DFT results

Formula & Symmetry & Case & Method & Remark & Result \\
\hline
beta-Ga2O3 & C2/m & C on O's site next to Si on Ga's site & HSE06 hybrid DFT & C_O–Si_Ga(+5) may not be converged & binding energy (positive if they attract) (C_O(+4) + Si_Ga(+1) → C_O–Si_Ga(+5)) -0.89 eV \\
HZO & Pc & Sc_Hf–Mg_Hf pair, alloy in an ordered configuration & r2SCAN meta-GGA & - & binding energy (positive if they attract) (Mg_Hf(-2) + Sc_Hf(-1) → Mg_Hf–Sc_Hf(-3)) -0.28 eV \\
wurtzite gallium nitride & - & Zn_Ga–C_N pair & HSE06 hybrid DFT & the host may rearrange around C_N(+3) & binding energy (positive if they attract) (Fermi level at the valence band's top) 3.77 eV \\
monoclinic HfO2 & P21/c & Ca on Hf's site next to Si on Hf's site & r2SCAN meta-GGA & the host may rearrange around Ca_Hf–Si_Hf(0); the host may rearrange around Ca_Hf(0) & binding energy (positive if they attract) (Ca_Hf(0) + Si_Hf(0) → Ca_Hf–Si_Hf(0)) 1.40 eV \\
rutile GeO2 & P42/mnm & vacancy of O next to interstitial H & HSE06 hybrid DFT & the atom fills the vacancy & binding energy (positive if they attract) (Fermi level at mid-gap) -0.20 eV; binding energy (positive if they attract) (Fermi level at the conduction band's bottom) 1.32 eV; binding energy (positive if they attract) (between neutral defects) 1.32 eV \\
magnesium oxide & Fm-3m & V_Mg–V_Mg pair & r2SCAN meta-GGA & - & binding energy (positive if they attract) (v_Mg(-1) + v_Mg(-1) → v_Mg–v_Mg(-2)) 0.00 eV; binding energy (positive if they attract) (v_Mg(-2) + v_Mg(-1) → v_Mg–v_Mg(-3)) -0.62 eV \\
corundum (alumina) & - & H_i–V_O pair & HSE06 hybrid DFT & the atom fills the vacancy & binding energy (positive if they attract) (v_O(0) + H_i(+1) → v_O–H_i(+1)) 3.43 eV \\
zinc blende cadmium telluride & - & H_i–V_Te pair & r2SCAN meta-GGA & - & binding energy (positive if they attract) (v_Te(+2) + H_i(+1) → v_Te–H_i(+3)) -0.54 eV; binding energy (positive if they attract) (v_Te(0) + H_i(+1) → v_Te–H_i(+1)) 1.51 eV; binding energy (positive if they attract) (v_Te(0) + H_i(-1) → v_Te–H_i(-1)) 1.32 eV \\